| crystal | space group | case | functional | site spin magnetisation (Voronoi-cell integration) [electrons] |
|---|---|---|---|---|
| diamond cubic silicon | Fd-3m | nickel substitutional (NiSi), charge -2, spin 1, about C3v symmetry, nucleus: Si with 4 Si at 2.35 to 2.36 Å, 6.02 Å from the atom with the most spin, mean of 3 alike | DD-PBE0 on HSE06 geometries | 0.011 |
| monoclinic hafnium oxide | - | zirconium substitutional on hafnium (ZrHf), charge -1, spin 1/2, about C1 symmetry, nucleus: Hf with 7 O at 2.04 to 2.26 Å, 3.41 Å from the atom with the most spin | PBEsol on HSE06 geometries | 0.007 |
| 4H-silicon carbide | - | cobalt at an interstitial site (Co_{i}), 4H polytype, charge +1, spin 1, about C3v symmetry, nucleus: Si with 4 C at 1.87 to 1.88 Å, 3.96 Å from the atom with the most spin, mean of 3 alike | DD-PBE0 on HSE06 geometries | 0.016 |